Computed values

According to PET-MAD-S 1.6 (machine-learned potential), orthorhombic CrWMo2O12 in #44 (remark: doubtful: it relaxed to a cell whose proportions differ from the given one's by over 8%) has a V/N of 14.1 Å3/atom.